{"formula": "Ti2MoCo6Al3", "sg": "P4/mmm", "xc": "PBEsol+DMFT", "long-time d-shell moment in the paramagnet (maximum over sites) [μ_B]": 0.332, "max. d-shell μ_inst [μ_B]": 1.779, "quasiparticle mass renormalization": 1.543}
{"formula": "CrSCl", "sg": "Pmmn", "case": "-1% biaxial strain parallel to (001)", "xc": "PBEsol+DMFT", "long-time d-shell moment in the paramagnet (maximum over sites) [μ_B]": 3.107, "max. d-shell μ_inst [μ_B]": 3.308}
{"formula": "MnAgGa2Te4", "sg": "I-42m", "xc": "PBEsol+DMFT", "long-time d-shell moment in the paramagnet (maximum over sites) [μ_B]": 3.938, "max. d-shell μ_inst [μ_B]": 4.006}
{"formula": "Sc5Co4In", "sg": "P4/mmm", "xc": "PBEsol+DMFT", "long-time d-shell moment in the paramagnet (maximum over sites) [μ_B]": 0.318, "max. d-shell μ_inst [μ_B]": 1.442, "quasiparticle mass renormalization": 1.437}
{"formula": "SrMn3O4", "sg": "P4/mmm", "xc": "PBEsol+DMFT", "long-time d-shell moment in the paramagnet (maximum over sites) [μ_B]": 4.749, "max. d-shell μ_inst [μ_B]": 4.774}
{"formula": "YNiCu", "sg": "Pmma", "case": "-1% biaxial strain parallel to (100)", "xc": "PBEsol+DMFT", "long-time d-shell moment in the paramagnet (maximum over sites) [μ_B]": 0.063, "max. d-shell μ_inst [μ_B]": 0.986, "quasiparticle mass renormalization": 1.137}
{"formula": "VGe2", "sg": "Pnma", "xc": "PBEsol+DMFT", "long-time d-shell moment in the paramagnet (maximum over sites) [μ_B]": 0.366, "max. d-shell μ_inst [μ_B]": 1.929, "quasiparticle mass renormalization": 1.326}
{"formula": "B2 VRu", "sg": "Pm-3m", "xc": "PBEsol+DMFT", "long-time d-shell moment in the paramagnet (maximum over sites) [μ_B]": 0.440, "max. d-shell μ_inst [μ_B]": 1.887, "quasiparticle mass renormalization": 1.383}
{"formula": "Cr3Sn", "sg": "Pm-3n", "xc": "PBEsol+DMFT", "long-time d-shell moment in the paramagnet (maximum over sites) [μ_B]": 0.358, "max. d-shell μ_inst [μ_B]": 2.093, "quasiparticle mass renormalization": 1.447}
{"formula": "WNi4Al3", "sg": "I4/mmm", "xc": "PBEsol+DMFT", "long-time d-shell moment in the paramagnet (maximum over sites) [μ_B]": 0.039, "max. d-shell μ_inst [μ_B]": 0.989, "quasiparticle mass renormalization": 1.166}
{"formula": "Mn3B4", "sg": "Immm", "case": "biaxially strained by -2.4% in the (100) plane, cell otherwise fixed", "xc": "PBEsol+DMFT", "long-time d-shell moment in the paramagnet (maximum over sites) [μ_B]": 1.029, "max. d-shell μ_inst [μ_B]": 2.098, "quasiparticle mass renormalization": 2.604}
{"formula": "CaCo2Ge2", "sg": "I4/mmm", "case": "keeping the CaCo2Sn2 lattice", "xc": "PBEsol+DMFT", "long-time d-shell moment in the paramagnet (maximum over sites) [μ_B]": 0.343, "max. d-shell μ_inst [μ_B]": 1.437}
{"formula": "Hf3Pt2NiSi3", "sg": "P3m1", "xc": "PBEsol+DMFT", "long-time d-shell moment in the paramagnet (maximum over sites) [μ_B]": 0.000, "max. d-shell μ_inst [μ_B]": 1.020}
{"formula": "V2MnS4Se2", "sg": "P3m1", "xc": "PBEsol+DMFT", "long-time d-shell moment in the paramagnet (maximum over sites) [μ_B]": 1.679, "max. d-shell μ_inst [μ_B]": 2.459}
{"formula": "SrCu2O3", "sg": "Pmmn", "case": "-0.8% biaxial strain parallel to (010)", "xc": "PBEsol+DMFT", "long-time d-shell moment in the paramagnet (maximum over sites) [μ_B]": 0.791, "max. d-shell μ_inst [μ_B]": 0.919}
{"formula": "V2Ir5Mn", "sg": "Amm2", "case": "keeping the Ta2Ir5Mn lattice", "xc": "PBEsol+DMFT", "long-time d-shell moment in the paramagnet (maximum over sites) [μ_B]": 2.931, "max. d-shell μ_inst [μ_B]": 3.296}
{"formula": "VW2AlC2", "sg": "P63/mmc", "xc": "PBEsol+DMFT", "long-time d-shell moment in the paramagnet (maximum over sites) [μ_B]": 0.207, "max. d-shell μ_inst [μ_B]": 1.749, "quasiparticle mass renormalization": 1.109}
{"formula": "Sc2CoPb", "sg": "P4/mmm", "xc": "PBEsol+DMFT", "long-time d-shell moment in the paramagnet (maximum over sites) [μ_B]": 0.339, "max. d-shell μ_inst [μ_B]": 1.441, "quasiparticle mass renormalization": 1.331}
{"formula": "AgCo4Ni3", "sg": "C2/m", "xc": "PBEsol+DMFT", "long-time d-shell moment in the paramagnet (maximum over sites) [μ_B]": 1.140, "max. d-shell μ_inst [μ_B]": 1.717, "quasiparticle mass renormalization": 2.888}
{"formula": "Ta3NbN5", "sg": "Cm", "xc": "PBEsol+DMFT", "long-time d-shell moment in the paramagnet (maximum over sites) [μ_B]": 0.038, "max. d-shell μ_inst [μ_B]": 1.562, "quasiparticle mass renormalization": 1.024}
{"formula": "InFeIr2", "sg": "Fm-3m", "xc": "PBEsol+DMFT", "long-time d-shell moment in the paramagnet (maximum over sites) [μ_B]": 2.967, "max. d-shell μ_inst [μ_B]": 3.093}
{"formula": "NbCo4Ti5", "sg": "P4/mmm", "case": "under an applied pressure of 6 GPa", "xc": "PBEsol+DMFT", "long-time d-shell moment in the paramagnet (maximum over sites) [μ_B]": 0.458, "max. d-shell μ_inst [μ_B]": 1.755, "quasiparticle mass renormalization": 1.536}
{"formula": "HfWMn4", "sg": "F-43m", "case": "+1.5% axial strain in the [111] direction", "xc": "PBEsol+DMFT", "long-time d-shell moment in the paramagnet (maximum over sites) [μ_B]": 0.707, "max. d-shell μ_inst [μ_B]": 2.136, "quasiparticle mass renormalization": 1.642}
{"formula": "Fe4STe3", "sg": "P4mm", "case": "biaxially strained by +4.5% in the (001) plane, cell otherwise fixed", "xc": "PBEsol+DMFT", "long-time d-shell moment in the paramagnet (maximum over sites) [μ_B]": 1.935, "max. d-shell μ_inst [μ_B]": 2.428, "quasiparticle mass renormalization": 4.039}